Computed values

We ran DD-RSH-CAM on P_Al in cubic Al₄Sb₃As (P4̄3m) (alloy with ordered site occupancies) and found that its maximum stable charge state is 2 e and its lower limit of the stable charge states is 0.00 e.

When S_O in Al₂MgO₄ spinel is calculated with DD-RSH-CAM (remark: a further charge may be stable), the maximum stable charge state is 4 e and the lower limit of the stable charge states is 0.00 e.

We ran r²SCAN with HSE06 band edges on interstitial Ag in Al8SbAs7 (F-43m) (an ordered alloy) (remark: a lower state may be missing) and found that its maximum stable charge state is 1 e and its lower limit of the stable charge states is 0.00 e.

We ran r²SCAN with HSE06 band edges on Mg_Al in cubic AlGa₃P₄ (P4̄3m) (alloy with ordered site occupancies) (remark: this method missed its lab check) and found that its maximum stable charge state is 0.00 e and its lower limit of the stable charge states is -1 e.

When Coᵢ in zinc-blende InAs (F4̄3m) is calculated with DFT-HSE06 (remark: a lower state may be missing; a charge may not be stable; a further charge may be stable; this method missed its lab check), the maximum stable charge state is 2 e.

When Agᵢ in inverse spinel SnZn₂O₄ (P4₁22) is calculated with DD-RSH-CAM (remark: a lower state may be missing; the carriers may be the host's own; a charge may not be stable; the guest may have taken a host atom's site; this method missed its lab check), the maximum stable charge state is 4 e.

We ran DFT-HSE06 on vanadium at the aluminum position in tetragonal AlInP₂ (P4̄m2) (remark: this method missed its lab check) and found that its maximum stable charge state is 0.00 e and its lower limit of the stable charge states is -1 e.

When Re on Si's site in ZrSiO4 (I41/amd) is calculated with DD-RSH-CAM (remark: a further charge may be stable), the maximum stable charge state is 3 e.

We ran DD-RSH-CAM on Be_Sb in stibnite Sb₂S₃ (substitutional on Wyckoff letter c (multiplicity 4), sulfur coordination number 6, mean neighbour distance 2.84 Å) (remark: this method missed its lab check) and found that its maximum stable charge state is 1 e and its lower limit of the stable charge states is -1 e.

When interstitial Au in ZnInGaO4 (R3m) is calculated with DD-RSH-CAM (remark: a further charge may be stable; a lower state may be missing; the guest may have taken a host atom's site; this method missed its lab check), the maximum stable charge state is 3 e.

We ran DFT-HSE06 on W on Zn's site in Zn4SeS3 (P-43m) (an ordered alloy) and found that its maximum stable charge state is 2 e.

We ran r²SCAN with HSE06 band edges on In_C in orthorhombic Si₂CN₄ (Aea2) (remark: a further charge may be stable; this method missed its lab check) and found that its maximum stable charge state is 2 e.

When W_La in bixbyite La₂O₃ (24d site, 6-fold O coordination, mean distance 2.45 Å) is calculated with DFT-HSE06, the maximum stable charge state is 3 e.

We ran DFT-HSE06 on Pd_Zn in tetragonal ZnMgSe₂ (P4̄m2) (alloy with ordered site occupancies) and found that its maximum stable charge state is 1 e.

We ran DFT-HSE06 on Cd_Ga in luzonite AlGa₃As₄ (alloy with ordered site occupancies) (remark: not checked against measurements) and found that its maximum stable charge state is 0.00 e and its lower limit of the stable charge states is -1 e.

When Ag_In in zinc-blende InSb is calculated with DFT-HSE06 (remark: a further charge may be stable; this method missed its lab check), the maximum stable charge state is 0.00 e.